Calculated properties

* beta-selenium(IV) oxide, tin replacing selenium (Sn$_\text{Se}$) (site 1 of 2), 1 in 16: HSE06+D3(BJ) (remark: doubtful: it includes the strain energy of another functional's geometry) substitution energy -2.1 eV
* rhombohedral barium titanium oxide, platinum replacing titanium (Pt$_\text{Ti}$), 1 in 9: r²SCAN+D3(BJ)-ATM substitution energy 8.4 eV
* BaMg2SbBi [P3m1], Sn substituting for Sb, 1 in 9: PET-OMat-S (machine-learned potential) substitution energy 1.1 eV
* tantalum monoarsenide [I4$_{1}$md], calcium replacing tantalum (Ca$_\text{Ta}$), 1 in 18: DFT-HSE06 (remark: doubtful: it includes the strain energy of another functional's geometry) substitution energy 1.7 eV